DFT results

CuTiSiP (space group P4/nmm, no. 129) | r²SCAN | elastic constant C11: 289 GPa | elastic constant C12: 99.5 GPa | elastic constant C13: 85.0 GPa | elastic constant C33: 204 GPa | elastic constant C44: 87.7 GPa | elastic constant C66: 119 GPa